Q: What does DFT-r2SCAN give for Ni substituting for Si at the Lomer dislocation in silicon (Si) [Fd-3m] (Burgers vector 1/2⟨110⟩, line along ⟨110⟩, glide plane (001), core structure: 5/7 ring, one defect per 15.4 Å of line) (remark: this method missed its lab check; the crystal between the cell's cores is strongly sheared)?
A: The dislocation binding energy for a Fermi level 0.21 eV above the valence band maximum, positive if attractive is 1.10 eV and the dislocation binding energy for a Fermi level 0.54 eV above the valence band maximum, positive if attractive is 1.07 eV.

Q: What does HSE06 on r2SCAN geometries give for Si on As's site at the Ga core of the 30° Shockley partial in GaAs [F-43m] (Burgers vector 1/6⟨112⟩, line along ⟨110⟩, glide plane (111), core structure: glide set, with its core atoms paired along the line, one defect per 16.0 Å of line) (remark: the same calculation in r2SCAN missed its lab check in Si; includes the potential of a charged line, which depends on the cell)?
A: The dislocation binding energy for a Fermi level 0.42 eV above the valence band maximum, positive if attractive is 0.55 eV and the dislocation binding energy for a Fermi level 1.27 eV above the valence band maximum, positive if attractive is 0.02 eV.

Q: What does DFT-r2SCAN give for the Si vacancy at the threading edge (a-type) dislocation in SiC [P63mc] (4H polytype, Burgers vector 1/3⟨11-20⟩, line along [0001], glide plane (1-100), lowest core structure found, one defect per 10.1 Å of line) (remark: this method missed its lab check in Si; may not be converged with the cell's size; a better reconstructed core would probably bind less; a neighbour fills the vacancy at the core or in the bulk)?
A: The dislocation binding energy for a Fermi level 0.69 eV above the valence band maximum, positive if attractive is 5.41 eV and the dislocation binding energy for a Fermi level 1.38 eV above the valence band maximum, positive if attractive is 6.16 eV.

Task: estimate the DFT-PBEsol result for substitutional Ti on the Mo site at an edge dislocation with a ⟨100⟩ Burgers vector in molybdenum (Mo) [Im-3m] (Burgers vector b = ⟨100⟩, ξ = ⟨011⟩, glide on (011), linear defect density of 1 per 8.9 Å) (remark: the same calculation in r2SCAN missed its lab check in other metals).
Answer: dislocation binding energy Eb (Eb > 0 means attraction) 0.04 eV

Task: estimate the DFT-PBEsol result for Rh-site Al impurity at the edge dislocation (b = 1/2⟨110⟩) in rhodium metal (Rh) [Fm-3m] (1/2⟨110⟩(111) slip system, dislocation line along ⟨112⟩, one defect every 9.3 Å along the dislocation) (remark: the same calculation in r2SCAN missed its lab check in other metals).
Answer: dislocation binding energy Eb (Eb > 0 means attraction) 0.29 eV